DFT results

Task: estimate the r²SCAN result for Ca2Pd4Ge3 [Cmcm].
Answer: magnetic moment 0.00 μB per atom

Q: What does HSE06 give for LiYb2Cl5 [C2/c]?
A: The calculated energy gap is 3.89 eV.

Q: What does r²SCAN give for Y6IrO12 [R-3]?
A: The crystal elongation from the Wulff construction is 1, the flatness of the minimum-surface-energy crystal shape is 1.22, the percentage area of the main crystallographic form in the equilibrium habit is 59 %, the area-weighted mean surface energy from the Wulff construction is 1.077 J/m^2, the formation energy ΔEf for a 5 nm crystallite is -3.132 eV atom⁻¹ and the particle sphericity from the Wulff construction is 0.86.

Task: estimate the r²SCAN result for Ti5GeSi2 [Cmcm].
Answer: shear modulus G 99 GPa and E-modulus 241 GPa